DFT results

hexagonal Zr4InGeN2 [P-6m2] was studied in MACE-MPA-0 (machine-learned potential), where its elastic tensor component C44 equals 79.69 GPa, its ν_VRH equals 0.299, its longitudinal wave speed c_L in a polycrystal equals 5.724 km/s, its S-wave velocity of the polycrystalline material equals 3.068 km/s and its θ_D^el equals 398.8 K.

Within SOGGA, Nb_Mo (site 2 of 4) in cubic TaMo15 [Pm-3m] (substituted fraction x = 1/30) (remark: doubtful: it includes the strain energy of another functional's geometry) is found to have a substitution energy E_sub of -0.40 eV.

cubic Ba2OsH6(111) [Fm-3m] (film thickness 13.8 Å) was studied in OFR2, where its electron affinity χ equals 0.70 eV.

A freestanding sheet of monoclinic GaAlSe3 [C2/m] (layer count 1) was studied in vdW-DF-C09, where its average electron effective mass equals 0.61 m0.

Within TM, Nb_Hf in tetragonal HfTiGe [P4/nmm] (substituted fraction x = 1/8) (remark: doubtful: it includes the strain energy of another functional's geometry) is found to have a substitution energy E_sub of 0.47 eV.

A (110) slab of RuIr8 (t_film ≈ 12 Å, surface ∥ parent {100}_cubic, outermost Ir → Co) was studied in HSE06, where its density of states within about 0.2 eV of the Fermi energy equals 0.511 states/eV per atom, its spin polarisation near the Fermi level equals -10.18 % and its highest spin moment of any atom equals 2.280 μB.

Within SevenNet-0 (machine-learned potential), the (001) surface of IrGaGe2 [Cmcm] (11.7 Å film) is found to have a surface energy γ of 0.59 J m⁻².

orthorhombic Fe8Co6MnNi [Fmmm] was studied in r2SCAN, where its density equals 8.236 g cm⁻³, its average nearest-neighbour interatomic distance equals 2.450 angstrom, its unit-cell edge length a equals 5.692 angstrom, its lattice constant b equals 8.045 angstrom, its lattice parameter c equals 16.10 angstrom and its average distance between Ni and its 14 nearest neighbours equals 2.634 angstrom.

tetragonal Ti3Co2 [P4/mmm] was studied in MEAM (force field), where its elastic tensor component C44 equals 100.8 GPa, its ν_VRH equals 0.267, its longitudinal wave speed c_L in a polycrystal equals 6.440 km/s, its S-wave velocity of the polycrystalline material equals 3.629 km/s and its θ_D^el equals 505.0 K.

orthorhombic InAl2GaAs2P2 [Pmm2] was studied in HSE06, where its formation energy referenced to the Pmm2 phases of InGa3As2P2 and InAl3As2P2 equals 0.231 meV/atom.

tetragonal ScHfCu(110) [I4mm] (film thickness 6.7 Å) was studied in r2SCAN, where its density of states within about 0.2 eV of the Fermi energy equals 1.082 states/eV per atom.

Within rVV10, PtTa2Te2Se4 [C2/m] is found to have a formation energy per atom of -0.50 eV atom⁻¹.